MgGeS3 (Pnma) was studied in GW (G₀W₀@r2SCAN), where its E_onset (α = 10 μm⁻¹) equals 1.802 eV, its spectral reflectance at 589 nm equals 38.84 %, its n(589 nm) equals 3.974, its imaginary part of the refractive index at 589 nm equals 1.118, its n(193 nm) equals 2.588 and its imaginary part of the refractive index at 193 nm equals 1.992.